Computed values

cubic CdTe, Os_{Cd} center, net spin 1 μB at charge +1 and 2 μB at charge 0
functional: HSE06 + one-dimensional multiphonon theory
remark: the spin is unsure; from an extrapolated curve; other routes probably dominate; such values missed their lab check badly, and real capture can be far faster
direct NMP hole capture cross section, 450 K, charge state 0: 2.3e-20 cm²
nonradiative hole capture coefficient at 300 K, direct multiphonon emission, for a centre initially in charge state 0: 1.2e-15 cm³/s
apparent activation energy E_σ for hole capture at charge 0, from the cross-section near 300 K: 0.39 eV